crystal  case  theory  remark  initial-state oxygen 1s core-electron binding energy minus its mean value in the film without defects [eV]  initial-state O 1s core-level shift (CLS) from the same atom's binding energy in the pristine structure [eV]
low-density amorphous InGaZnO$_4$ (5.53 g/cm³)  O atom (bonded to 3 Ga; 2.73 Å from the defect) at an O vacancy holding two H (charge +2; as one H on metal and a hydroxyl; the missing O was bonded to 1 In and 2 Ga; nearest metals Ga at 1.7 Å, In at 2.2 Å, Ga at 2.5 Å, Zn at 3.0 Å and Ga at 3.5 Å)  DFT (r2SCAN)  not checked against measurements; a learned potential made the glass; without the cell's charged background, about 0.2 eV higher per unit of positive charge; with the core hole its sign may differ  0.81  0.06